{"compound": "alpha-hafnium", "system": "-1% strain applied along the [11-20] axis", "method": "PBEsol", "density of states within about 0.2 eV of the Fermi level [states/eV per atom]": 0.805, "mean Fermi velocity [10⁵ m/s]": 3.915}
{"compound": "chalcopyrite zinc silicon arsenide", "system": "biaxial ε_∥ = -2%, (001) plane", "experiment": "unstrained ZnSiAs2 (I-42d): a = 5.606 Å; unstrained ZnSiAs2 (chalcopyrite, I-42d): density 4.7 g/cm³", "method": "PBEsol", "lattice constant a [Å]": 5.482, "lattice constant c [Å]": 11.14, "density [g/cm³]": 4.826, "mean distance to the nearest neighbour [Å]": 2.373, "shortest distance from Zn to its first shell of neighbours [Å]": 2.416, "longest distance from Zn to its first shell of neighbours [Å]": 2.416}
{"compound": "TiO2", "space_group": "P3221", "system": "-1.5% biaxial strain in the (0001) plane", "experiment": "unstrained TiO2 (rutile, P42/mnm): density 4.2 g/cm³ (specific gravity)", "method": "PBEsol", "lattice constant a [Å]": 5.627, "lattice constant c [Å]": 6.388, "density [g/cm³]": 2.272, "mean distance to the nearest neighbour [Å]": 1.805, "shortest distance from Ti to its first shell of neighbours [Å]": 1.805, "longest distance from Ti to its first shell of neighbours [Å]": 1.805}
{"compound": "Ag3Cu2NiSn2", "space_group": "Pmm2", "system": "-1.5% biaxial strain in the (001) plane", "method": "r2SCAN", "lattice constant a [Å]": 4.434, "lattice constant b [Å]": 5.622, "lattice constant c [Å]": 5.176, "density [g/cm³]": 9.610, "mean distance to the nearest neighbour [Å]": 2.695, "strain normal to the (001) plane [%]": 2.272}